According to PBE0-D3(BJ)//ωB97X-D3(BJ), Y(SH)3 → Y(SH)2 + SH (gas phase) (remark: not checked against measurements) has a D_0 of 4.04 eV.
According to r2SCAN, N_C-P_C in 4H-silicon carbide (P63mc) (polytype 4H, defect charge 0, on two C sites with C–Si distances of 1.89 Å (×4) and 1.88–1.90 Å (×4), respectively) has a Q_Si (Bader, single atom at r = 1.5 Å from the defect centre) of 1.98 e, a ⟨q_Bader⟩ over 2 Si atoms at 2.4 Å from the defect centre of 2.79 e, a ⟨q_Bader⟩ over 2 Si atoms at 2.6 Å from the defect centre of 2.67 e, a ⟨q_Bader⟩ over 2 C atoms at 2.7 Å from the defect centre of -2.75 e, a Q_C (Bader, single atom at r = 2.8 Å from the defect centre) of -2.76 e and a Q_Si (Bader, single atom at r = 3.1 Å from the defect centre) of 2.51 e.